First-principles data

Formula  Space group  Case  Theory  Remark  Formation enthalpy [eV atom⁻¹]
ScNa3Cl6  R3, No. 146  -  HSE06  -  -2.11
BiPbPO6  P312, No. 149  -  LDA  -  -1.57
Ir2Ca3Sr2  C2/m, No. 12  -  LDA  -  -0.25
HfVSe4  P21/m  spins ferromagnetic  r2SCAN+D3(BJ)  doubtful: it includes the strain energy of another functional's geometry  -1.16
PdSiS4  P2/m, No. 10  -  HSE06+D3(BJ)  doubtful: it includes the strain energy of another functional's geometry  -0.57
Ni4YLaSi4  Cmmm, No. 65  -  PET-OMat-S (machine-learned potential)  -  -0.81
BiPd12Mn2Sb  I4/mmm, No. 139  spin-polarized, FM  MS0  doubtful: it includes the strain energy of another functional's geometry  -0.36
CuPtW2Mo3Ti  Pm, No. 6  -  HSE06  -  0.03
C6H12Se2  P-1  -  r2SCAN+D3(BJ)  -  -0.10
Ga2Mo2C  P63/mmc, No. 194  -  optPBE-vdW  -  -0.17
LaKCl4  P4/mmm, No. 123  -  PET-MAD-S 1.6 (machine-learned potential)  -  -2.63
Mg4SeSTe2  Aem2, No. 39  -  optPBE-vdW  -  -1.19
TaTiRuO6  P42nm, No. 102  -  SCAN  doubtful: it includes the strain energy of another functional's geometry  -2.58
CoAsO4  P2/m, No. 10  -  vdW-DF2  -  -1.04
MnIr2Al  P4/mmm  -  RPA@PBEsol  doubtful: it includes the strain energy of another functional's geometry  -0.65
Mo2Re4NbTa  P-4m2, No. 115  -  OFR2  doubtful: it includes the strain energy of another functional's geometry  -0.07